Calculated properties

| Formula | Symmetry | Method | Remark | Mean interatomic distance between manganese and its 14 nearest neighbouring atoms [angstrom] | Mean interatomic distance between vanadium and its 14 nearest neighbouring atoms [angstrom] |
|---|---|---|---|---|---|
| MnVCo6Ga4 | C2/m | r²SCAN | doubtful | 2.630 | 2.630 |